DFT results

BeCs$_{4}$Sb$_{2}$ [#166] | DFT (PBEsol) | lowest optical phonon at the zone centre (negative if imaginary): 24.76 cm⁻¹ | mean electronic relative permittivity: 5.203 | long-wavelength refractive index (mean over directions): 2.281
PbSrS$_{2}$ [#166] | DFT-LDA | lowest optical phonon at the zone centre (negative if imaginary): 72.27 cm⁻¹
HfTeSe [#12] | r2SCAN+D3(BJ) | lowest optical phonon at the zone centre (negative if imaginary): 57.02 cm⁻¹
Sc$_{2}$Ba$_{2}$P$_{2}$O [#139] | DFT (PBEsol) | lowest optical phonon at the zone centre (negative if imaginary): 59.29 cm⁻¹ | resistivity from phonons at 300 K (in the basal plane): 53.22 μΩ cm | resistivity from phonons at 300 K (along c): 110.6 μΩ cm | electron-phonon coupling constant λ: 0.281 | electrons' mean free path at 300 K: 4.715 nm
MgCa$_{2}$NAs [#123] | PET-OMat-S (machine-learned potential) | lowest optical phonon at the zone centre (negative if imaginary): 19.07 cm⁻¹
ordered Mg$_{0.75}$Zn$_{0.25}$O [#25], 8 GPa | DFT (PBEsol) | lowest optical phonon at the zone centre (negative if imaginary): 77.15 cm⁻¹ | mean lattice thermal conductivity at 300 K: 34.16 W/(m K) | mean lattice thermal conductivity at 300 K with a single isotope of each element: 35.67 W/(m K)
VSiC2 [Pmn21] | DFT (PBEsol) | lowest optical phonon at the zone centre (negative if imaginary): 166.7 cm⁻¹ | electron-phonon coupling constant λ: 0.587 | electrons' mean free path at 300 K: 1.928 nm
ZnAgCaSi$_{2}$ [#119], under biaxial strain of +1.5% in the (001) plane | PET-OMat-S (machine-learned potential) | lowest optical phonon at the zone centre (negative if imaginary): 74.31 cm⁻¹
GaZn$_{2}$CaSi [#107] | DFT (PBEsol) | lowest optical phonon at the zone centre (negative if imaginary): 82.03 cm⁻¹
In$_{4}$P$_{2}$BiSb [#156] | r2SCAN meta-GGA | lowest optical phonon at the zone centre (negative if imaginary): 23.70 cm⁻¹
Bi2ScInO [P4/mmm] | r2SCAN meta-GGA | lowest optical phonon at the zone centre (negative if imaginary): -42.82 cm⁻¹
Y$_{2}$AsPSe$_{8}$ [#5] | r2SCAN+D3(BJ) | lowest optical phonon at the zone centre (negative if imaginary): 50.43 cm⁻¹
manganese diantimonide [#140] | MACE-MPA-0 (machine-learned potential) | lowest optical phonon at the zone centre (negative if imaginary): 59.71 cm⁻¹
MoWNbTa [#139] | HSE06 hybrid DFT | lowest optical phonon at the zone centre (negative if imaginary): 112.2 cm⁻¹
WMoRuPt [Pmmm] | PET-MAD-S 1.6 (machine-learned potential) | lowest optical phonon at the zone centre (negative if imaginary): 73.90 cm⁻¹
primitive-mixed CuAu copper zinc tin sulphide | DFT (PBEsol) | lowest optical phonon at the zone centre (negative if imaginary): 68.82 cm⁻¹